DFT results

Crystal, Space group, Method, Computed band gap [eV]
Cu₃In₂AlO₆, "C2/m, no. 12", PBE, 0.62